First-principles data

Compound; Space group; Case; Method; Lattice thermal conductivity κ_L [W/m·K]; Isotope-pure lattice thermal conductivity (LTC) [W/m·K]; Lattice contribution to the thermal conductivity with 100 nm grains [W/m·K]; Thermal diffusivity α (lattice only) [mm²/s]; Isochoric volumetric heat capacity [MJ/(m³ K)]; Heat-capacity-weighted anharmonic phonon linewidth as a percentage of frequency
orthorhombic ordered Sr0.75Ca0.25Te; Cmmm; evaluated at temperature T = 600 K; r2SCAN+rVV10; 3.4; 3.4; 2.4; 2.9; 1.15; 2.8
monoclinic Ni2V2O7; P21/c; evaluated at temperature T = 600 K; r2SCAN+U; 4.2; 4.2; 3.1; 1.3; 3.31; 3.3
V2O3; P-1; at 300 K; r2SCAN+U; 15; 15; 9.4; 4.9; 2.98; 1.3
BaLa2Se4; Cmcm; at 600 K; r2SCAN+rVV10; 0.70; 0.70; 0.64; 0.55; 1.27; 7.2